First-principles data

HSE run on Fe₂SnGe (P4/mmm, no. 123) (remark: doubtful) finished: average Fermi velocity = 5.802 10⁵ m/s